DFT results

Compound	Symmetry	Method	Result	experimental value
In5Ga3N8	Cmm2	HSE06@PBE	computed E_g 1.07 eV	-
aluminum sulfide	R-3c, No. 167	DFT-PBE	unit-cell parameter a 6.073 Å; c 16.45 Å; mass density 2.846 g/cc; mean distance to the closest neighbouring atom 2.391 Å	density 2.36 g/cm³ (γ)